Calculated properties

formula & space group & system & method & remark & result \\
\hline
interstitial Li in amorphous TeO₂ & - & Fermi energy at midgap & r2SCAN+rVV10 on r2SCAN geometries & not checked against measurements; a learned potential made the glass & most stable charge state 1 e \\
wurtzite GaN & #186 & v_N-Mn_Ga, charge 0, spin 5/2, about Cs symmetry, nucleus: Mn with 3 N at 2.06 Å, part of the defect and with the most spin & r2SCAN on HSE06 geometries & transition-metal guests' couplings missed their lab check; the orbital term is left out, and may be large & ⁵⁵Mn isotropic hyperfine coupling constant -42.8 MHz; ⁵⁵Mn anisotropic hyperfine coupling b (A∥ = a + 2b) -4.94 MHz \\
Cl-decorated N vacancy close to the interface of Si₃N₄ on Si(001) & - & 0.1 Å from interface 1 on the Si side & HISS & one site in one model; a metastable level in HSE06; the defect moves or rebonds away from this site; includes a wider rearrangement of the stack; the same calculation in HSE06 missed its lab check & thermodynamic charge-state transition energy (+1/0) from the top of the silicon valence band 0.18 eV \\
Sn-doped m-ZrO₂ (P21/c), 6.25 cat% Sn & - & epitaxially strained to the (001) plane of the polar phase at -2% biaxial strain, in its own lowest-energy orientation, single Zr₃₀Sn₂O₆₄ SQS & PBEsol & not checked against measurements & energy difference from the polar Pca2_1 film, E − E_film(Pca2_1) -39.5 meV per formula unit \\
second transition state in the aqueous cleavage of the Si-O bond of SiF-O at a corner of the cube Si8O12, whose other corners bear H (a cluster model of SiO2) by OH⁻ & - & 3 further explicit waters, etchant at 1 mol/L, associative path; at this point: Si-O breaks & ωB97M-V/SMD//B3LYP-D4 & - & Si–O(leaving group) Wiberg bond index 0.21; net atomic charge of the silicon centre from intrinsic atomic orbitals 1.95 e; IAO partial charge of the leaving oxygen atom -1.02 e \\
Ge(110) surface with each top-layer Ge bonded to one H, after 26.5 O/nm² are adsorbed & - & 1.36 nm² supercell & r2SCAN+rVV10 & a rebuilt layer, which a real surface needn't reach & ⟨q_Bader⟩, added O, CN_Ge = 2 -1.27 e; mean O-Ge bond length for added oxygen bonded to 2 Ge 1.777 Å \\
hexagonal GeO₂ & - & Sc_Ge defect, μ_i = μ_i(pure element) for every species & HSE06 & not converged with the cell's size; a hybrid suits this metal reservoir poorly; not checked against measurements & ΔE_f(q = +3) with the Fermi energy at the VBM -5.90 eV \\
a-In–Ga–Zn–O with cation ratio In:Ga:Zn = 1:3:6 & - & In atom (bonded to 5 O; 2.68 Å from the defect) at two interstitial H from a split H2 (charge 0; as one H on metal and a hydroxyl; the metals nearest to either H are Zn at 1.7 Å, Zn at 1.8 Å, Ga at 2.3 Å, Zn at 2.5 Å and In at 2.7 Å) & LAK on r2SCAN geometries & such values missed their lab check, which had only other elements; a learned potential made the glass & C_Q(¹¹⁵In) -195 MHz \\
β-Si₃N₄(0001) surface with 6.0 NH₂ and 6.0 NH groups per nm² & - & C atom (in a molecule with no bond to the surface; bonded to 3 H and C; one of 6 alike) of intact adsorbed 2,2,6,6-tetramethyl-3,5-heptanedione (enol), adsorption density 0.67 nm⁻² & r2SCAN+rVV10 & - & length of the C–H bond 1.09 Å; bond distance R(C–C) 1.53 Å; Δz above the uppermost heavy atom of the adsorbate-free surface 2.5 Å \\
isolated W atom adsorbed on the bare (101̄0) facet of wurtzite ZnO & - & - & rev-vdW-DF2 & the same calculation in r2SCAN+rVV10 missed its lab check on metal adatoms; a lower site may have been missed; the adatom is metastable, as it's lower once it enters or rearranges the surface & adatom adsorption energy E_ads (gas-phase atom as zero, negative if bound) -3.886 eV \\
O-terminated TiN(111) (O in all next-layer N positions) with H on one O in three & - & reaction O-H* + SiH3(NiPr2) → O-SiH3* + HNiPr2 (first ligand exchange), 0.93 nm² supercell & RPBE//r2SCAN+rVV10 & not checked against measurements & adsorption energy before reaction (negative if bound) 0.38 eV; reaction energy with both reactants and products at infinite separation -0.43 eV; E(separated products, best site found) − E(separated reactants) -0.56 eV; reaction energy from separated reactants to adsorbed products, before desorption 0.00 eV; energy needed to release the adsorbed product into the gas phase -0.43 eV \\
HfSiO4 & I41/amd & C migration by the interstitial mechanism, path: the lowest for long-range travel along one line, charge +4 & HSE06 & a rival form or path lies close; not checked against measurements & migration volume (positive if pressure raises the barrier) 0.9 Å^3; ∂E_m/∂ε_biax in the (001) plane, tensile strain positive -13 meV/%; minimum strain derivative of the migration barrier over orientations, uniaxial stress along [100] (tensile strain positive) -107 meV/%; highest change in migration barrier per unit tensile strain over all orientations, uniaxial stress along [100] 94 meV/% \\
HfZrO4 & Pc & Sc on Hf's site next to Si on Hf's site, polar orthorhombic phase, Hf and Zr in alternate (001) planes, charge 0, spin 1/2, about C1 symmetry, nucleus: O with 1 Si at 1.76 Å, 1 Zr at 2.50 Å and 1 Sc at 2.80 Å, with the most spin & HSE06 & a lower, rearranged state exists & isotropic ¹⁷O HFCC -49.8 MHz; ¹⁷O dipolar hyperfine coupling T (A∥ = a_iso + 2T) -114 MHz; C_Q(¹⁷O) -11.3 MHz; EFG asymmetry parameter η 0.80; N↑ − N↓ in the atom's Voronoi cell 0.732 electrons; net s-electron spin within the atom's projector augmented-wave sphere 0.012 electrons \\
a-In–Ga–Zn–O with cation ratio In:Ga:Zn = 2:2:1 & - & O atom (of a hydroxyl; neighbours Zn at 2.08 Å (which has 4 O), Zn at 2.08 Å (5 O), In at 2.18 Å (5 O); H at 0.988 Å; 0.99 Å from the defect) at interstitial H (charge +1; as a hydroxyl; nearest metals Zn at 2.5 Å, Zn at 2.6 Å, Ga at 2.7 Å, In at 2.7 Å and In at 2.9 Å), broadening width 1 eV, energies corrected to reproduce the experimental peak in ZnO & r2SCAN with a full core hole & not checked against measurements; a learned potential made the glass & O K-edge absorption intensity at the top of peak 1 of 3 (as a cross section) 1.27 Mb; O K-edge XANES peak height (absolute cross section, 2nd of 3 peaks) 1.27 Mb; O K-edge XAS peak height (absolute cross section, 3rd of 3 peaks) 0.80 Mb \\
gaseous ZnCp & - & name: (cyclopentadienyl)zinc & G0W0@ωB97X-D3(BJ)//ωB97X-D3(BJ) & not checked against measurements & binding energy of the occupied level numbered 7 from the HOMO, degenerate sets counted once 16.4 eV; binding energy of the occupied level numbered 8 from the HOMO, degenerate sets counted once 16.7 eV; binding energy of the occupied level numbered 9 from the HOMO, degenerate sets counted once 17.7 eV; binding energy of the occupied level numbered 10 from the HOMO, degenerate sets counted once 18.0 eV; binding energy of the occupied level numbered 11 from the HOMO, degenerate sets counted once 22.5 eV; binding energy of the occupied level numbered 12 from the HOMO, degenerate sets counted once 27.0 eV \\
a-InGaO (In:Ga = 1:5) & - & O atom (bonded to 3 Ga; 2.41 Å from the defect) at an O vacancy holding one H (charge -1; as H on metal; the missing O was bonded to 3 Ga; nearest metals Ga at 1.6 Å, Ga at 1.8 Å, Ga at 2.5 Å, Ga at 3.4 Å and Ga at 3.6 Å) & r²SCAN & such values missed their lab check; a learned potential made the glass; metals trap two of the electrons, and in HSE06 such forms are almost never as stable as charge +1 & ¹⁷O quadrupole coupling C_Q (eQV_zz/h) 5.60 MHz; EFG asymmetry parameter η 0.51 \\
α-Al₂O₃ & #167 & Cuᵢ-La_Al, charge +3, spin 1, about C1 symmetry, nucleus: Cu with 6 O at 1.87 to 1.93 Å and 1 Al at 2.27 Å, part of the defect and with the most spin & DD-PBE0 on HSE06 geometries & not checked against measurements & ⁶³Cu quadrupole coupling constant C_Q 14.1 MHz \\
(0001) face of bare rhenium & - & ordered monolayer of the carboxylic acid C7H6O2 (R-COOH → RCOO* + ½ H2, R = phenyl), 3.81 × 10¹⁴ molecules/cm², 2 per cell & BEEF-vdW on rev-vdW-DF2 geometries & not checked against measurements; a ring has leant over, and binds through its carbons & reaction energy per molecule relative to the uncoated surface and gas-phase molecules (negative = favorable) -1.16 eV \\
AlN & #186 & ordered Si-for-N substitution (1 per 8 N sites), wurtzite, charge-neutral Al₈N₇Si supercell, space group P3m1, uniaxial tension along [0001], other stress components relaxed & r²SCAN & - & elastic strain energy per atom under a tensile strain of 10.6% 108.6 meV per atom; elastic strain energy per atom under a tensile strain of 11.2% 119.8 meV per atom \\
the reaction N2H4* → NH2NH* + H* on Rh(111) precovered with 1.9 (Cp) per nm² & - & 1.57 nm² cell & rev-vdW-DF2 & not checked against measurements & reaction energy with each species adsorbed separately -0.41 eV \\
α-quartz SiO2 & P3221 & Ge on Si's site next to interstitial F, in its lowest form at each charge & HSE06 & the supercell may bias an open shell's anisotropy; not checked against measurements & ΔE_f (q = 0) at a hydrostatic volume change ΔV/V_0 = -1.5% 47 meV; ΔE_f (q = 0) at a hydrostatic volume change ΔV/V_0 = +1.5% -44 meV; ΔE_form (-2% biaxial strain, (001) plane, q = 0) 65 meV; ΔE_form (+2% biaxial strain, (001) plane, q = 0) -51 meV; change in defect formation energy at -1% strain under uniaxial stress along [100] for charge state 0, most favorable orientation 14 meV; change in defect formation energy at +1% strain under uniaxial stress along [100] for charge state 0, most favorable orientation -23 meV \\
reaction SiH3CH3* → CH3* + SiH3* on Ru/Si-terminated CsCl-type RuSi(110) precovered with 6.2 CO per nm² & - & supercell area of 0.97 nm² & optB88-vdW//rev-vdW-DF2 & not checked against measurements; it may split as it lands; the surface itself rearranges & reaction energy with each species adsorbed separately 0.00 eV \\
transition state of the gas-phase silylation Co(EtCp)2 + SiH4 → Co(EtCp)(SiH3) + EtCpH & - & quartet path; EtCpH: 1-ethylcyclopentadiene & ωB97X-D3(BJ) & - & d(Co–C) of the breaking bond 2.30 Å; MBO(Co–C) for the breaking bond 0.92; d(H–Si) of the breaking bond 1.91 Å; MBO(H–Si) for the breaking bond 0.33; r(Co–Si) for the bond being formed 2.48 Å; Mayer bond order (MBO) of the Co–Si bond being formed 0.62 \\
o-HfO₂ & #29 & Y_Hf-C_O, minimum-energy configuration at every charge state & r²SCAN & the supercell may bias an open shell's anisotropy; not checked against measurements & formation energy sensitivity to equibiaxial tensile strain in the (001) plane for the defect with charge 0, ∂E_form/∂ε -388 meV/%; strain derivative of the defect formation energy under uniaxial tension along [100], charge state 0 -134 meV/% \\
amorphous In-Ga-Zn oxide (In:Ga:Zn = 3:2:1) & - & Zn atom (bonded to 4 O; to 5 O without the defect; 2.44 Å from the defect) at an O vacancy (charge +2; the missing O was bonded to 1 In, 2 Ga and 1 Zn; nearest metals In at 2.3 Å, Zn at 2.4 Å, Ga at 2.6 Å, Ga at 2.7 Å and Ga at 3.1 Å) & r²SCAN & not checked against measurements; a learned potential made the glass; without the cell's charged background, about 0.2 eV higher per unit of positive charge; with the core hole its sign may differ & initial-state Zn 1s core-level binding energy shift relative to the Zn average in the defect-free film 0.24 eV; initial-state Zn 1s core-level binding energy shift relative to the same atom in the defect-free structure 0.32 eV \\
layered hexagonal phase of GaN containing magnesium at 37.5% and tungsten at 12.5% of the cation sites, constrained to stay flat & - & 0 GPa, Ga₂₄Mg₁₈W₆N₄₈ quasirandom supercell, single configuration & r2SCAN+rVV10 & not checked against measurements; an electronic state is unsure & total energy relative to the wurtzite structure 117.4 meV per formula unit \\
IrO₂ & #136 & Ca diffusion via vacancies, substitutional on the Ir site, paired with an Ir vacancy, chemical potentials limited by the elemental phases or spontaneous vacancy formation, competing compounds neglected & r²SCAN & this method missed its lab check; a structure wasn't relaxed in its final electronic state; diffusion in real samples may be far faster & diffusion activation energy at the equilibrium vacancy concentration under Ir-rich conditions 8.52 eV; diffusion activation energy at the equilibrium vacancy concentration under O-rich conditions 5.66 eV \\
ZrSi₂ & #63 & W dissolved, rich limits from the elemental reference phases or the onset of spontaneous vacancy formation, neglecting secondary compound phases & RPBE on r2SCAN geometries & the same calculation in r2SCAN missed its lab check; this route is in doubt & activation energy for Zr-vacancy-mediated diffusion at equilibrium under Zr-rich conditions, referenced to the most stable site 8.19 eV; equilibrium activation energy Q for diffusion via Zr vacancies in the Si-rich limit, measured from its lowest-energy site 5.50 eV \\
the aqueous cleavage of the Si-O bond of Si(OH)2F-OSi(OH)3 (a cluster model of SiO2) by H3PO4 & - & 3 further explicit waters, etchant at 1 mol/L, associative path & LC-ωPBE-D3(BJ)/SMD//B3LYP-D4 & this method missed its lab check & G(reactant complex) − G(separated reactants) at 25 °C 4.5 kJ mol⁻¹; free energy of intermediate 1 (adduct) at 25 °C with respect to the separated reactants 18.4 kJ mol⁻¹ \\
clean (111) surface of copper & - & N atom (bonded to 2 C and Sn; one of 2 alike) of intact adsorbed Sn(NMe2)4, adsorption density 0.67 nm⁻² & r2SCAN ΔSCF on r2SCAN+rVV10 geometries & not checked against measurements; partly dissociated, with a bond stretched by over 18%; at best metastable, as a reacted form is lower & work-function-corrected N 1s binding energy shift (adsorbate-free surface Φ added) from N bonded to 2 C and Sn in tetrakis(dimethylamido)tin(IV) vapour -1.32 eV; N 1s initial-state CLS (vs. N bonded to 2 C and Sn in gas-phase TDMASn, adsorbate-free surface work function added) 0.58 eV; final-state (screening) part of the N 1s shift (relative to N bonded to 2 C and Sn in gaseous Sn(NMe2)4, after adding the adsorbate-free surface's work function) -1.90 eV \\
Si(100)-(2×1)-H with singly H-terminated dimer atoms & - & reaction Si-H* + MnCp2 → Si-Mn(C5H5)* + CpH (ligand exchange on a hydrogen-ended surface), 1.18 nm² supercell & rev-vdW-DF2//r2SCAN+rVV10 & not checked against measurements; the path was followed in a higher electronic state & reaction energy from separated reactants to adsorbed products, before desorption -1.11 eV; energy needed to release the adsorbed product into the gas phase 1.22 eV \\
amorphous In-Ga-Zn oxide (In:Ga:Zn = 3:1:1) & - & In atom (bonded to 6 O; 3.39 Å from the defect) at interstitial H (charge -1; as H on metal; nearest metals Zn at 1.7 Å, In at 1.8 Å, Zn at 2.8 Å, Ga at 3.1 Å and In at 3.2 Å) & r²SCAN & such values missed their lab check, which had only other elements; a learned potential made the glass; usually not the lowest form at this charge & C_Q(¹¹⁵In) -165 MHz; EFG asymmetry parameter η 0.61 \\